| compound | case | functional | mh* (harmonic average over directions) [m_e] |
|---|---|---|---|
| Ge2SSe | nanosheet, -1% biaxial strain in its plane | DFT (PBE) | 0.140 |